DFT results

the reaction Mo(C6H6)2* → Mo(C6H6)* + C6H6* on Mo(110) precovered with 4.6 O per nm² (1.75 nm² cell) was studied in optB88-vdW//rev-vdW-DF2 (remark: the same calculation in rev-vdW-DF2 missed its lab check on clean surfaces' barriers; the path may rise further; any barrier to entering the layer is left out; only an estimate, as no saddle converged), where its energy of the transition state relative to the gas-phase reactant equals -0.97 eV.
the dissociation of adsorbed HCOOH into adsorbed COOH and H on PF3-precovered Ru(0001) (2.9 PF3 per nm²) (1.02 nm² cell) was studied in RPBE//rev-vdW-DF2 (remark: any barrier to entering the layer is left out), where its energy of the transition state relative to the gas-phase reactant equals 0.52 eV.
Within optB88-vdW//rev-vdW-DF2, the reaction Rh(EtCp)(chd)* → Rh(cyclo[CH2CHCHCHCHCH])(EtCp)* + H* on Rh(111) precovered with 7.6 CO per nm² (1.57 nm² cell, chd: 1,3-cyclohexadiene) (remark: the same calculation in rev-vdW-DF2 missed its lab check on clean surfaces' barriers; any barrier to entering the layer is left out) is found to have an energy of the transition state relative to the gas-phase reactant of -1.55 eV.